DFT results

compound & case & theory & remark & ΔE_seg for the lowest-energy segregation site, bulk RhAl substitutional reference (negative = attractive) [eV] \\
\hline
Σ5 (310)[001] symmetric tilt coincidence-site-lattice boundary in CsCl-type RhAl with Ta occupying the Al site & one impurity atom per 0.84 nm² & RPBE & not checked against measurements & -0.90 \\